DFT results

Task: estimate the PBEsol result for Si: silicon with 1 C, 2 O and 1 H added, and 1 Si removed, structure 9dff39.
Answer: energy from the start -1.19 eV